First-principles data

Calculations on zinc-blende aluminum phosphide (space group F-43m) (carriers: holes) with HSE yield a minimum effective mass of holes over all directions (HSE06 w/o SOC) of 0.59 m_e, a HSE06 hole effective mass along the heaviest direction without SOC of 0.59 m_e, an assured valence-band density of states effective mass at the HSE06 level without spin–orbit interaction of 2.32 m_e, a non-SOC HSE06 hole complexity factor of 7.8, an assured HSE06 complexity factor for holes without spin-orbit coupling of 7.8 and a minimum vertical separation between the two highest valence bands near the VBM (HSE06 without SOC) of 0.00 eV.